| Compound | Space group | Case | Method | Remark | Result |
|---|---|---|---|---|---|
| CHCCHCO on the Si-terminated (111) surface of CoSi2 | - | - | rev-vdW-DF2 | this method missed its lab check on binding energies | G_ads (harmonic), 10 Pa, 200 °C -1.56 eV; G_ads (harmonic), 10 Pa, 300 °C -1.22 eV; G_ads (harmonic), 10 Pa, 400 °C -0.89 eV |
| Si | Fd-3m | under a constant hydrostatic pressure of 8 GPa, in shear on (111) along [11-2], other stresses relaxed, stress and strain counted from the hydrostatic state | r²SCAN | - | enthalpy per atom relative to the unsheared state at a shear strain of 1.4% 0.7 meV atom⁻¹; enthalpy per atom relative to the unsheared state at a shear strain of 3.5% 4.3 meV atom⁻¹; enthalpy per atom relative to the unsheared state at a shear strain of 7% 16.5 meV atom⁻¹; enthalpy per atom relative to the unsheared state at a shear strain of 10.5% 35.5 meV atom⁻¹; enthalpy per atom relative to the unsheared state at a shear strain of 14% 59.6 meV atom⁻¹; enthalpy per atom relative to the unsheared state at a shear strain of 17.5% 87.2 meV atom⁻¹ |
| reaction of the SiO2 model cluster Si(OSiH3)F2-OSiH3 with two molecules of HF in water that breaks the Si–O bond | - | explicit solvation by 3 extra waters, 1 molar etchant in preassociated form, associative channel | PBE0-D3(BJ)/SMD//B3LYP-D4 | this method missed its lab check | effective activation Gibbs energy at 25 °C (maximum rise above the lowest preceding minimum, reactants included) 56.2 kJ mol⁻¹; common logarithm of the transition-state theory (TST) rate per bond per second with 1 molar pre-associated etchant at 25 °C 2.9 |
| 4H-SiC(0001), with one H on each top Si atom | - | reaction Si-H* + HfCl4 → Si-Cl* + HfHCl3, 0.98 nm² cell | r2SCAN+rVV10 | on the hexagonally stacked one of this polytype's two terraces; other bonds change too | d(Si–Cl) of the new bond in the product 2.07 Å |
| Si–N bond scission by aqueous HF/CH3COOH in the SiN_x model cluster Si(NH2)2F-NHSiH3 | - | explicit solvation by 3 extra waters, 1 molar etchant in preassociated form, associative channel | LC-ωPBE-D3(BJ)/SMD//B3LYP-D4 | this method missed its lab check | Gibbs free energy of TS5 (H transfer) relative to the separated reactants at 25 °C -87.7 kJ mol⁻¹; ΔG(INT5, adduct) at 25 °C relative to separated reactants -105.5 kJ mol⁻¹; Gibbs energy of the sixth activated complex (Si-N cleavage) minus the summed Gibbs energies of the isolated reactants at 25 °C -77.4 kJ mol⁻¹; relative Gibbs energy of the post-reaction complex (25 °C, separated reactants as zero) -95.3 kJ mol⁻¹ |
| amorphous In-Ga-O with In:Ga = 1:1 | - | O atom (bonded to 1 In and 2 Ga at 1.84 to 2.11 Å), undefected host, quenched structure no. 4 | LAK on r2SCAN geometries | such values missed their lab check; a learned potential made the glass | ¹⁷O quadrupolar coupling constant C_Q 6.37 MHz |
| InGaZnO4 quenched into the amorphous state at 3 K ps⁻¹ | - | Ga atom (neighbours O at 1.80, 1.81 and 1.88 Å; nearest metal In at 2.93 Å; 1.71 Å from the defect) with the most spin in its sphere at an O vacancy (charge +1; the missing O was bonded to 2 In and 1 Ga; nearest metals Ga at 1.7 Å, In at 1.9 Å, In at 2.4 Å, Zn at 3.2 Å and Zn at 3.3 Å) | HSE06 on r2SCAN geometries | not checked against measurements; a learned potential made the glass; this method's Ga and In couplings were 30 to 70% too small in two measured radicals; the isotropic part lacks core polarization; this form is never the stable one in HSE06 | ⁶⁹Ga Fermi-contact hyperfine constant 1133 MHz; smallest-magnitude principal value of the ⁶⁹Ga hyperfine tensor 1062 MHz; gallium-69 principal hyperfine parameter A of intermediate magnitude 1066 MHz; ⁶⁹Ga hyperfine principal value (largest in magnitude) 1270 MHz |
| isolated Ni⁰–Mo⁰ atom pair | - | spin treatment: unrestricted, state: lowest found | scalar-relativistic r2SCAN | - | N↑ − N↓ at 0.25 Å separation 2; N↑ − N↓ at 0.3 Å separation 0.00; N↑ − N↓ at 0.35 Å separation 2; N↑ − N↓ at 0.4 Å separation 2; N↑ − N↓ at 0.45 Å separation 2; N↑ − N↓ at 0.5 Å separation 2 |
| amorphous In-Zn-O with In:Zn = 1:1 | - | O atom (bonded to 3 In and 1 Zn; 2.92 Å from the defect) at an O vacancy holding one H (charge +1; as H on metal; the missing O was bonded to 3 In and 1 Zn; nearest metals Zn at 2.0 Å, In at 2.2 Å, In at 2.2 Å, In at 2.7 Å and Zn at 3.3 Å) | HSE06 on r2SCAN geometries | such values missed their lab check; a learned potential made the glass | ¹⁷O quadrupolar coupling constant C_Q -2.69 MHz |
| a single Cu adatom on Ru(0001) with Pb in a quarter of its top layer | - | - | transition-state theory on RPBE with PBEsol's prefactor | not checked against measurements; the added element's arrangement is assumed; the prefactor is assumed, and may be tenfold off | exchange rate per path with a surface atom at 25 °C 0.00031 s⁻¹; exchange rate per path with a surface atom at 100 °C 0.56 s⁻¹; exchange rate per path with a surface atom at 250 °C 3000 s⁻¹; exchange rate per path with a surface atom at 400 °C 340000 s⁻¹ |
| NH2NH adsorbed on (CH3)3CN-precovered Mo(110) with 1.7 (CH3)3CN per nm² | - | surface cell area 1.75 nm² | rev-vdW-DF2 | this method missed its lab check on clean surfaces; the clean surface's cell may differ in width | adsorption energy difference from the bare surface (positive if weaker) 0.05 eV |
| polar o-Hf0.5Zr0.5O2 with 6.25% of the cations replaced by Ti | - | stress-free, single Hf15Zr15Ti2O64 special quasirandom structure, lowest-barrier path found without constraints for polarization reversal in 32 formula units | HSE06 on r2SCAN+rVV10 geometries | not checked against measurements | polarization reversal barrier 45.5 meV per formula unit |
| gas-phase fragmentation of Al(OSiH3) into atomic aluminum and SiH3O | - | - | r2SCAN-D4//ωB97X-D3(BJ) | not checked against measurements | BDE(0 K) 5.69 eV |
| Si on an outer site of N in free-standing monolayer MoSi2N4 | - | - | HSE06 | depends on the cell's size; not checked against measurements | formation energy when neutral (from diamond-structure Si and N2 gas) 5.73 eV |
| amorphous Al2O3 surface with an OH density of 7.2 nm⁻² | - | isopropoxodimethylaluminium adsorbed, 1.11 nm² supercell, gas pressure 10 Pa | transition-state theory on r2SCAN+rVV10 | not checked against measurements; includes a surface proton's move; one patch of a glass that a learned potential made; the slab has a lower form | base-10 logarithm of the equilibrium fractional coverage of the intact adsorbate at 250 °C, without reactions 0.0 |
| clean W(110) | - | bis(ethylcyclopentadienyl)ruthenium adsorbed, 1.13 nm² supercell | rev-vdW-DF2//r2SCAN+rVV10 | this method missed its lab check on desorption; crowded by its periodic images; the adsorbed molecule has a nearly broken bond | energy of molecular adsorption, with negative values meaning bound -3.82 eV |
| a-SiO2 (4.1 OH/nm²) | - | band of the wag of CH2 bonded to C and N (2 modes per cell) at the reacting site after the step O-H* + O-Hf(NEtMe)3* → (O)2Hf(NEtMe)2* + HNEtMe (earlier: Hf(NEtMe)4 binds at O-H and loses NEtMe as HNEtMe), cell area 1.5 nm² | r2SCAN+rVV10 | not checked against measurements; one small patch, and a learned potential made the glass; the product may have lower forms | IR intensity per cell with the field normal to the surface 7.2 km/mol |
| gas-phase dissociative electron attachment e⁻ + TiCl3(NHMe) → TiCl2(NHMe)⁻ + Cl | - | - | CCSD(T)//ωB97X-D3(BJ) | not checked against measurements; some of this molecule's thresholds have a large triples correction | 0 K thermochemical threshold energy 3.17 eV |
| gaseous gallium triiodide (GaI3) | - | Ga atom (bonded to 3 I), isolated, in vacuum | PBEsol ΔSCF on r2SCAN+rVV10 geometries | its lab check passed, but lacked some of these elements | ΔEB(Ga 2p3/2) with Ga bonded to 3 C in gas-phase GaMe3 as zero 1.89 eV |
| post-reaction complex of the ligand exchange Ga(CH3)3 + Al(CH3)2Cl → Ga(CH3)2Cl + Al(CH3)3 in the gas phase | - | spin multiplicity 1 | ωB97M-V//ωB97X-D3(BJ) | not checked against measurements | H − H(separated reactants) at 298 K -69.4 kJ mol⁻¹ |
| the reaction CH3CCH* → CH3C* + CH* on Si-terminated C54-TiSi2(111) | - | - | rev-vdW-DF2 | this method missed its lab check | activation energy (Ea) relative to the adsorbed reactant state 1.27 eV; transition-state energy relative to the gas-phase reactant -1.09 eV |
| gaseous SnMe3I | - | - | PBE0-D3(BJ) | - | dipole moment μ 3.26 D; HOMO eigenvalue -7.12 eV; computed ΔE_HOMO-LUMO 6.48 eV; E_ZPE 285.5 kJ mol⁻¹; absolute entropy at 298 K (standard state) 422 J/(mol K); harmonic IR peak position of the most intense band 792 cm⁻¹ |
| reaction Al(SiH3)3(g) + e⁻ → Al(SiH3)2(g) + SiH3⁺(g) + 2e⁻ | - | - | PBE0-D3(BJ)//ωB97X-D3(BJ) | not checked against measurements | 0 K thermochemical threshold energy 11.00 eV |
| amorphous InGaZnO_x (In/Ga/Zn molar ratio 1/2/1) | - | Zn atom (bonded to 4 O; 3.56 Å from the defect) at interstitial H (charge -1; as H on metal; nearest metals In at 1.8 Å, Ga at 2.2 Å, Ga at 2.7 Å, Zn at 3.1 Å and In at 3.1 Å) | LAK on r2SCAN geometries | such values missed their lab check; a learned potential made the glass; usually not the lowest form at this charge | zinc-67 quadrupolar coupling C_Q -14.6 MHz |
| amorphous InGaZnO_x (In/Ga/Zn molar ratio 4/2/3) | - | Ga atom (bonded to 4 O; 2.36 Å from the defect) at interstitial H (charge +1; as a hydroxyl; nearest metals Ga at 2.4 Å, In at 2.7 Å, Ga at 2.8 Å, In at 2.8 Å and In at 2.8 Å) | HSE06 on r2SCAN geometries | such values missed their lab check; a learned potential made the glass | ⁷¹Ga quadrupole coupling C_Q (eQV_zz/h) -19.0 MHz |
| amorphous HfO2 surface with an OH density of 6.7 nm⁻² | - | reaction O-H* + Hf(NMe2)4 → O-Hf(NMe2)3* + HNMe2 (Hf(NMe2)4 = tetrakis(dimethylamido)hafnium) at a full inhibitor layer of 2,2,6,6-tetramethyl-3,5-heptanedione (enol) (bound by Hthd + OH* → C11H19O2* + H2O; 1.7 per nm²), 1.19 nm² supercell | rev-vdW-DF2//r2SCAN+rVV10 | not checked against measurements; a surface atom is drawn up, over an unknown barrier; one patch of a glass that a learned potential made | reaction energy to the adsorbed products, relative to the separated reactants 0.69 eV; energy of the separated products relative to the separated reactants 0.44 eV |
| missing oxygen atom in amorphous In-Zn oxide with an In-to-Zn atomic ratio of 1:3 | - | structure 3, 153 atoms per cell, EF = EC, μ = ½E(O2) | HSE06 | a learned potential made the glass; not checked against measurements; the highest saddle's energy is only estimated | E_form,min + E_mig (long-range), charge +2 3.30 eV |
| 8-formula-unit SrZrO3 perovskite supercell with 6 Ca substituted for Sr | - | single SQS, relaxed to zero stress | PBEsol | not checked against measurements | E − 0.25 E(perovskite SrZrO3) − 0.75 E(perovskite CaZrO3) 32.7 meV per formula unit |
| amorphous In-Zn oxide (In:Zn = 5:1) | - | O atom (bonded to 3 In; to 3 In and 1 Zn without the defect; 2.49 Å from the defect) at interstitial H (charge -1; as H on metal; nearest metals Zn at 1.6 Å, In at 1.9 Å, In at 2.9 Å, Zn at 3.1 Å and In at 3.5 Å) | r²SCAN | not checked against measurements; a learned potential made the glass; usually not the lowest form at this charge; without the cell's charged background, about 0.2 eV higher per unit of positive charge; with the core hole its sign may differ | initial-state O 1s core-level binding energy shift relative to the O average in the defect-free film 0.09 eV; initial-state chemical shift of the O 1s XPS binding energy from the same atom's defect-free value -0.28 eV |
| Rh_5 cluster on a 1T-PtSe2 monolayer | - | minimum-energy configuration found, non-reacted with the surface | rev-vdW-DF2 | the same calculation in r2SCAN+rVV10 missed its lab check; rests on an intact structure that is metastable against reacting with the surface | cluster binding energy per atom vs. separated adatoms on the surface (positive = bound) 0.74 eV; adatom detachment energy (one atom, final state an isolated adatom) 1.16 eV; energy per atom above the bulk-metal reference 2.00 eV; cohesive energy per atom of the adsorbed cluster, including its bonding to the surface, vs. free atoms (positive = bound) 4.11 eV |
| wz-GaN:Ca,Ge with 25% Ca and 25% Ge as percentages of all cation sites | - | zero external stress, random alloy modelled by one Ga24Ca12Ge12N48 SQS | LDA | not checked against measurements | electromechanical coupling factor kt² 4.9 % |
| e + H3PO4 → OH + PO(OH)2+ + 2e (dissociative ionization, gas phase) | - | parent molecule: phosphoric acid | ωB97M-V//ωB97X-D3(BJ) | not checked against measurements | 0 K thermochemical threshold energy 13.19 eV |